Simulation summary

Formula, Symmetry, Functional, Remark, Magnetic moment per atom [μ_B/atom]
GdZrO4, Pbam, DFT (r2SCAN), -, 0.00
Li2BeTiO4, I-4, DFT (r2SCAN), -, 0.00
AgNOF4, P4/ncc, DFT (r2SCAN), -, 0.00
SrTaCu2As3, C2, r2SCAN+rVV10, -, 0.00
Sr2SbF, P42/mmc, DFT (r2SCAN), -, 0.00
AlVSeS3, P-1, r2SCAN+rVV10, -, 0.25
W3Ge2, P4/mbm, DFT (r2SCAN), -, 0.00
Ba2O(O2), I41/amd, DFT (r2SCAN), -, 0.00
Ge2NbO6, Pc, DFT (r2SCAN), -, 0.00
Sr3TaO5, P4/mbm, DFT (r2SCAN), the magnetic order is undecided, 0.00
SrLaCrRuO6, P2, DFT (r2SCAN), -, 0.00
Gd2SnO5, Cm, r2SCAN+rVV10, the magnetic order is undecided, 0.22